Calculated properties

We ran HSE06@PBE on the (11-20) surface of InGaAlP3 [P3m1] (4.0 Å film) and found that its computed band gap is 2.75 eV.